First-principles data

## (101)-oriented alpha-cristobalite SiO2 with 4.9 Q3 Si-OH surface sites per nm², band of the O-H stretch of hydrogen-bonded OH bonded to Hf and Si (one mode per cell) at the reacting site before the step O-HfBr3* + H → O-HfBr2* + HBr (earlier: HfBr4 binds at O-H and loses Br as HBr), supercell cross-section 1.6 nm²
r²SCAN+rVV10 results
remark: not checked against measurements
infrared intensity (per cell, field normal to the surface): 0.5 km/mol